GFN1-xTB (tight binding) run on anatase TiO2 (I41/amd, tetragonal), under biaxial strain of +1% in the (001) plane finished: E_strain = 1.329 meV per atom, average in-plane stress (tensile positive) = 2.088 GPa
r2SCAN meta-GGA run on Rb2AgInCl6 double perovskite (Fm-3m, cubic), under biaxial strain of -0.5% in the (001) plane finished: CBM effective mass = 0.30 m0
GGA-PBE run on Pb3SSe2 (Immm, orthorhombic), under biaxial strain of -1.2% in the (001) plane finished: V/N = 28.6 Å^3/atom
GGA-PBE run on HfWO5 (Pmn21, orthorhombic) finished: CBM effective mass = 0.76 m0
SevenNet-0 (machine-learned potential) run on MoWO6 (P4mm, tetragonal) (remark: without LO-TO splitting) finished: maximum zone-center phonon frequency (no LO-TO splitting) = 924 cm⁻¹
TPSS run on TaVN2 (P3m1, trigonal), ε_[0001] = -3%, uniaxial finished: electronic DOS in a window of about ±0.4 eV centered on the Fermi energy = 0.534 states/eV per atom
r2SCAN meta-GGA run on VRu5Co4 (P4/mmm, tetragonal) (remark: doubtful: it includes the strain energy of another functional's geometry) finished: enthalpy of formation = 0.13 eV/atom
r2SCAN meta-GGA run on Rb2K4Cr2O7 (P21/c, monoclinic) finished: magnetic moment per atom = 0.00 μ_B/atom
MACE-MPA-0 (machine-learned potential) run on La2NiSnO6 (P21/c, monoclinic) finished: V/N = 13.2 Å^3/atom
PET-MAD-S 1.6 (machine-learned potential) run on InGa2AlAs4 (Pm, monoclinic), ε_[010] = +1.6%, uniaxial finished: E_strain = 1.854 meV per atom, tension-positive uniaxial stress = 1.498 GPa
GGA-PBE run on GaAlSb2 (Pmc21, orthorhombic), +5.4% shear deformation between [100] and [010] finished: average nearest-neighbor distance = 2.673 Å, minimum distance from Al to its nearest neighbors = 2.673 Å, longest Al bond length in the first coordination shell = 2.713 Å
GGA-PBE run on SnCdSe2, 2D sheet (remark: doubtful) finished: electron affinity (EA) = 3.88 eV
GGA-PBE run on InGaSbAs3 (P3m1, trigonal) finished: electronic DOS in a window of about ±0.2 eV centered on the Fermi energy = 0.177 states/eV per atom
AM05 run on Nb2AlC MAX phase, same cell size and shape as Nb2GaC finished: electronic DOS in a window of about ±0.2 eV centered on the Fermi energy = 0.395 states/eV per atom
GGA-PBEsol run on NaLaMoO5 (P4/nmm, tetragonal), at 3 gigapascals finished: theoretical energy band gap = 2.95 eV
r2SCAN meta-GGA run on Sr2AlTaO6 (P4/mmm, tetragonal), at 8 gigapascals finished: unit-cell parameter a = 3.886 Å, c-axis lattice parameter = 7.688 Å, density ρ = 6.853 g/cc, average nearest-neighbor distance = 2.054 Å, minimum distance from Ta to its nearest neighbors = 1.943 Å, longest Ta bond length in the first coordination shell = 1.944 Å